Calculated properties

With r2SCAN+rVV10//rev-vdW-DF2, we obtain for the reaction AlCpI2* → AlCpI* + I* on Al/Cu-terminated θ-CuAl2(101) (remark: this method puts whole depositions too far uphill) a reaction energy at infinite separation of the adsorbed species of -0.07 eV.